Computed values

[r2SCAN+rVV10] WMo3Te6Se2 (P-6m2): cell volume per atom = 24.3 Å3/atom
[r2SCAN meta-GGA] orthorhombic Ga2Au3La2 (#63): lightness (L*) = 79, a* (CIELAB colour) = -2, yellowness (b*) = 5, CIELAB chroma C* = 5
[r2SCAN meta-GGA] tetragonal Ni9VMg2 (#123): Fermi-level DOS projected onto V 3d orbitals (per eV per V atom) = 0.56, Fermi-level DOS projected onto Ni 3d orbitals (per eV per Ni atom) = 0.52
[r2SCAN meta-GGA] tetragonal Cu2CeLaO2Se2 (#99): onset of opposite-spin states below the top of the valence band = 0.96 eV, width of the fully spin-polarized energy window above the CBM = 0.39 eV
[r2SCAN meta-GGA] tetragonal GaAg3Ba2Ge4 (#115): imaginary part of the dielectric constant due to interband transitions at 0.5 eV = 70, imaginary part of the dielectric constant due to interband transitions at 0.75 eV = 36, imaginary part of the dielectric constant due to interband transitions at 1 eV = 22, imaginary part of the dielectric constant due to interband transitions at 1.25 eV = 14, imaginary part of the dielectric constant due to interband transitions at 1.5 eV = 13, imaginary part of the dielectric constant due to interband transitions at 2 eV = 12
[HSE06 hybrid DFT] trigonal BiCd2BaSb (#156): calculated Eg (direct) = 0.21 eV, calculated energy gap including spin-orbit interaction = 0.00 eV
[r2SCAN meta-GGA] orthorhombic In5Cu3Y2 (#72): Cu–In nearest-neighbor distance = 2.48 Å, Y–In nearest-neighbor distance = 3.14 Å
[r2SCAN meta-GGA] hexagonal PdMg3Y3Si2 (#189): bulk modulus B = 77 GPa
[r2SCAN+rVV10] tetragonal Au3PtBa2Sb4 (#115): reflectance at a wavelength of 450 nm = 47 %, reflectance at a wavelength of 550 nm = 48 %, reflectance at a wavelength of 633 nm = 48 %, reflectance at a wavelength of 650 nm = 46 %
[r2SCAN meta-GGA] tetragonal Zn4Mg8Sr (#139): bulk modulus B = 46 GPa
[r2SCAN meta-GGA] tetragonal Ga3MgEu (#119): imaginary part of the dielectric constant due to interband transitions at 0.5 eV = 42, imaginary part of the dielectric constant due to interband transitions at 0.75 eV = 45, imaginary part of the dielectric constant due to interband transitions at 1 eV = 31, imaginary part of the dielectric constant due to interband transitions at 1.25 eV = 27, imaginary part of the dielectric constant due to interband transitions at 1.5 eV = 23, imaginary part of the dielectric constant due to interband transitions at 2 eV = 23
[r2SCAN+rVV10] Cs2LiInCl6 (R-3m): occupation n_5p per Cs atom = 6.0, centroid of the occupied Cs 5p PDOS (E_VBM = 0) = -5.72 eV, occupation n_5s per In atom = 0.8, centroid of the occupied In 5s PDOS (E_VBM = 0) = -5.92 eV, occupation n_5p per In atom = 1.4, occupation n_3p per Cl atom = 5.6
[HSE06 hybrid DFT] orthorhombic SnAuYSeS2 (#63): calculated energy band gap = 0.92 eV
[r2SCAN+rVV10] orthorhombic HgAg2SeI2 (#36): average Bader volume per Ag atom = 24.5 Å³, average Bader volume per Hg atom = 26.7 Å³, average Bader volume per Se atom = 29.4 Å³, average Bader volume per I atom = 42.8 Å³
[r2SCAN+U+rVV10 shifted to the HSE06 gap] trigonal Co2KCs3Br8 (#164): ordinary index no at 589 nm (E ⊥ c) = 1.70, index of refraction for c-polarized light (589 nm) = 1.74
[r2SCAN meta-GGA] Y3CuGa12 (P4/mmm): imaginary part of the dielectric constant due to interband transitions at 3 eV = 16, imaginary part of the dielectric constant due to interband transitions at 5 eV = 6.1
[r2SCAN meta-GGA] NbCoP (Pnma): plasma frequency = 2.44 eV, √⟨v_F²⟩ = 2.61 ×10⁵ m/s, ρ·λ = 23.3 ×10⁻¹⁶ Ω m², smallest principal plasma frequency = 2.34 eV, maximum plasma energy ħω_p = 2.56 eV, ρ × λ (best axis) = 20.1 ×10⁻¹⁶ Ω m²
[r2SCAN meta-GGA] rhombohedral IrNi6Ca3B2 (#166) (remark: metallic, and in good metals electrons carry most of the heat): Pugh ratio (K/G) = 2.12, speed of longitudinal sound waves = 5.44 km s⁻¹, shear sound velocity = 2.93 km s⁻¹, mean acoustic wave velocity = 3.27 km s⁻¹, θ_Debye = 409 K, amorphous limit of the lattice thermal conductivity = 1.1 W m⁻¹ K⁻¹
[r2SCAN meta-GGA] monoclinic GaPdSr2N (#11): resistivity–mean free path product along the worst axis = 69.8 ×10⁻¹⁶ Ω m²
[r2SCAN meta-GGA] tetragonal Ga2AuNi2 (#127): avg. Bader charge (Ni) = -0.17 e, avg. Bader charge (Au) = -0.41 e, avg. Bader charge (Ga) = 0.38 e
[r2SCAN meta-GGA] monoclinic Zn2PdMg8 (#12) (remark: metallic, and in good metals electrons carry most of the heat): Pugh ratio (K/G) = 1.70, speed of longitudinal sound waves = 5.18 km s⁻¹, shear sound velocity = 2.97 km s⁻¹, mean acoustic wave velocity = 3.30 km s⁻¹, θ_Debye = 366 K, amorphous limit of the lattice thermal conductivity = 0.86 W m⁻¹ K⁻¹
[r2SCAN meta-GGA] orthorhombic Cu3MgSc4 (#47): real part ε1 of the complex permittivity for 633 nm light = -1.8, imaginary permittivity ε″ at 633 nm = 11
[r2SCAN+rVV10] monoclinic ThBaK2Te4 (#10): centroid of the occupied Th 5f PDOS (E_VBM = 0) = -0.83 eV, occupation n_5s per Te atom = 1.8, centroid of the occupied Te 5s PDOS (E_VBM = 0) = -9.65 eV, occupation n_5p per Te atom = 4.9, centroid of the occupied Te 5p PDOS (E_VBM = 0) = -1.25 eV
[r2SCAN meta-GGA] hexagonal InPd2Sb (#187): avg. Bader charge (Pd) = -0.54 e, avg. Bader charge (In) = 0.69 e, avg. Bader charge (Sb) = 0.39 e
[r2SCAN meta-GGA] orthorhombic Fe2Mn (#71): occupation n_3d per Mn atom = 5.7, Mn 3d-band center vs. EF (occupied states) = -2.71 eV, occupation n_3d per Fe atom = 6.7, Fe 3d-band center vs. EF (occupied states) = -2.82 eV
[r2SCAN shifted to the HSE06 gap] monoclinic MgSrF4 (#14): refractive index at 589 nm nearly parallel to a* = 1.42, RI at 589 nm (7° from the c axis) = 1.44, refractive index along the b axis at 589 nm = 1.44
[r2SCAN meta-GGA] TlAlSiO4 (Pnma): E(VB) − E(VB−1) = 0.00 eV
[r2SCAN meta-GGA] monoclinic NbBiO4 (#15): valence-band hole effective mass at an angle of 7° to c = 1.4 m_0, hole mass along the b-axis = 4.0 m_0, hole mass 7° off the bc-plane normal = 9.8 m_0
[r2SCAN meta-GGA] tetragonal ScGdGeH (#139): Fermi-level DOS projected onto Gd 5d orbitals (per eV per Gd atom) = 0.20, Fermi-level DOS projected onto Gd 4f orbitals (per eV per Gd atom) = 0.028, Fermi-level DOS projected onto Sc 3d orbitals (per eV per Sc atom) = 0.64, Fermi-level DOS projected onto Ge 4s orbitals (per eV per Ge atom) = 0.006, Fermi-level DOS projected onto Ge 4p orbitals (per eV per Ge atom) = 0.19, Fermi-level DOS projected onto H 1s orbitals (per eV per H atom) = 0.021
[r2SCAN meta-GGA] tetragonal Zn2Ca3 (#136): imaginary part of the dielectric constant due to interband transitions at 0.5 eV = 98, imaginary part of the dielectric constant due to interband transitions at 0.75 eV = 87, imaginary part of the dielectric constant due to interband transitions at 1 eV = 37, imaginary part of the dielectric constant due to interband transitions at 1.25 eV = 23, imaginary part of the dielectric constant due to interband transitions at 1.5 eV = 16, imaginary part of the dielectric constant due to interband transitions at 2 eV = 7.3
[r2SCAN+U shifted to the HSE06 gap] tetragonal NbMnSr2O6 (#139): long-wavelength refractive index = 2.12, electronic dielectric constant = 4.49, 589 nm refractive index = 2.19, optical birefringence (λ → ∞) = 0.117, birefringence Δn at 589 nm = 0.153, direct absorption onset at α = 1 μm⁻¹ = 2.82 eV
[r2SCAN meta-GGA] Mg3Au4In4 (Immm): real part ε1 of the complex permittivity for 633 nm light = -27, imaginary permittivity ε″ at 633 nm = 16